DFT results

Compound, Case, Theory, Remark, Result
bare Al(111), "band of the umbrella of CH3 bonded to N (mixed with the antisymmetric deformation of CH3 bonded to N; 9 modes per cell) at the reacting site after the step Hf(NMe2)4 → Hf(NMe2)3* + NMe2*, 1.1 nm² cell", rev-vdW-DF2, not checked against measurements; the product may have lower forms, IR intensity per cell from the dynamic dipole normal to the surface 3.6 km/mol
α-cristobalite SiO2(101) with 4.9 single silanols per nm², "band of the bend of OH bonded to Si (mixed with the Si-O stretch of OH bonded to Si; motion of the slab's own bonds; 3 modes per cell) at the reacting site before the step O-H* + Hf(OiPr)4 → O-Hf(OiPr)3* + iPrOH, 1.6 nm² cell", DFT (PBEsol), not checked against measurements, IR intensity per cell from the dynamic dipole normal to the surface 44 km/mol
Si(100)-(2×1)-H phase with all dimers doubly occupied as H–Si–Si–H, "band of the bend of CH bonded to two C and Ru (the 4th highest in wavenumber of 5 such; 4 modes per cell) at the reacting site after the step Si-H* + Ru(EtCp)(dmpd) → Si-Ru(EtCp)* + Hdmpd (dmpd = 2,4-dimethylpentadienyl), 1.2 nm² supercell", rev-vdW-DF2, not checked against measurements; the product may have lower forms, IR intensity per cell from the dynamic dipole normal to the surface 3.4 km/mol
"hydroxylated monoclinic HfO2(-111), with 2.3 terminal OH and 2.3 bridging OH per nm²", "band of the skeletal bend at Mo bonded to Cl and four O (mixed with the skeletal bend at Hf bonded to seven O; one mode per cell) at the reacting site before the step O-H* + O-MoO2Cl* → (O)2MoO2* + HCl (earlier: MoO2Cl2 binds at O-H and loses Cl as HCl), 1.3 nm² cell", rev-vdW-DF2, "not checked against measurements; other bonds also changed, which the equation doesn't show; less sure, as it couples to atoms that were held", IR intensity per cell from the dynamic dipole normal to the surface 0.2 km/mol
a-InGaZnO4 (6.9 OH/nm²), "band of the torsion of OH bonded to Ga (one mode per cell) at the reacting site after the step O-H* + O-AlMe2* → (O)2AlMe* + CH4 (earlier: AlMe3 monomer binds at O-H and loses Me as CH4), 1.2 nm² supercell", r2SCAN+rVV10, "not checked against measurements; one small patch, and a learned potential made the glass; noisy force constants; the product may have lower forms", IR intensity per cell from the dynamic dipole normal to the surface 9.0 km/mol
β-Si3N4(0001) with 6.0 NH2/nm² and 6.0 NH/nm², "band of the symmetric N-H stretch of weakly hydrogen-bonded NH2 bonded to Si (3 modes per cell) at the reacting site before the step N-H* + Ru(EtCp)(dmpd) → N-Ru(EtCp)* + Hdmpd (dmpd = 2,4-dimethylpentadienyl), 1.5 nm² supercell", DFT (PBEsol), "not checked against measurements; rough, from few k-points", IR intensity per cell summed over both in-plane directions 740 km/mol
clean (-111) facet of m-ZrO2, "band of the Si-O stretch of O bonded to Si and two Zr (mixed with the skeletal bend at Si bonded to three C and O; one mode per cell) at the reacting site after the step SiMe3(NMe2) → SiMe3* + NMe2*, 1.3 nm² supercell", DFT (PBEsol), not checked against measurements; the product may have lower forms, IR intensity per cell from the dynamic dipole normal to the surface 170 km/mol